First-principles data

- amorphous multicomponent oxide with In, Ga and Zn cations in a mole ratio of 2:3:1, O atom (neighbours Ga at 1.87 Å (which has 4 O), Ga at 1.88 Å (4 O), Ga at 1.92 Å (4 O); 2.9 Å from the defect) at an O vacancy (charge 0; the missing O was bonded to 1 In and 2 Ga; nearest metals Ga at 1.6 Å, In at 1.7 Å, Ga at 2.8 Å, Ga at 3.2 Å and Ga at 3.6 Å): LAK ΔSCF on r2SCAN geometries (remark: not checked against measurements; a learned potential made the glass; includes a lasting rearrangement of the glass) ΔBE(O 1s) relative to the O mean in the defect-free film 1.27 eV
- zinc-blende Si₀.₅Ge₀.₅, Au_Si, an ordered alloy, charge +1, spin 1, about C1 symmetry, nucleus: Ge with 3 Si at 2.38 to 2.41 Å and 1 Au at 2.49 Å, 2.49 Å from the atom with the most spin: DD-PBE0 on HSE06 geometries (remark: the ground state is unsure; the isotropic part lacks core polarization) ⁷³Ge Fermi contact hyperfine interaction -12.6 MHz, anisotropic ⁷³Ge hyperfine coupling constant b (A∥ = a + 2b) -5.28 MHz